DFT results

Si on As's site next to a vacancy of Ga in zinc-blende GaAs in F-43m (in its lowest form at each charge) was studied in DFT-r2SCAN (remark: the pair may not be bound), where its (2−/3−) defect level above the top of the valence band equals 0.90 eV, its pressure derivative of the (-2/-3) level position above the valence-band maximum equals 10 meV/GPa and its pressure coefficient of the depth of the (-2/-3) charge transition level below the conduction band edge equals 101 meV/GPa.